According to LAK with a full core hole on r2SCAN geometries, an O atom (neighbours Ga at 1.81 Å (which has 4 O), In at 2.06 Å (5 O), In at 2.11 Å (6 O); 2.13 Å from the defect) at an O vacancy (charge +2; the missing O was bonded to 1 In, 1 Ga and 1 Zn; nearest metals Ga at 2.4 Å, In at 2.5 Å, Zn at 2.6 Å, Ga at 2.8 Å and Zn at 3.3 Å) in amorphous InGaZnO4 of low density (5.24 g/cm³) (1 eV broadening, energy scale calibrated to ZnO's measured peak) (remark: not checked against measurements; a learned potential made the glass) has a peak cross-section of the O K-edge absorption (1st of 3 peaks) of 0.99 Mb, a peak cross-section of the O K-edge absorption (2nd of 3 peaks) of 0.95 Mb and a peak cross-section of the O K-edge absorption (3rd of 3 peaks) of 0.51 Mb.

At the r2SCAN with a full core hole level, an O atom (neighbours Ga at 1.84 Å (which has 4 O), In at 2.06 Å (5 O), In at 2.10 Å (6 O)) in amorphous InGaO_x (In/Ga = 2/1) (defect-free quenched model 8 in its rearranged, lower-energy state, convolved with a 1 eV broadening function, energy axis calibrated on the observed ZnO peak) (remark: not checked against measurements; a learned potential made the glass) shows a peak cross-section of the O K-edge absorption (1st of 3 peaks) of 0.73 Mb, a peak cross-section of the O K-edge absorption (2nd of 3 peaks) of 1.15 Mb and a peak cross-section of the O K-edge absorption (3rd of 3 peaks) of 0.33 Mb.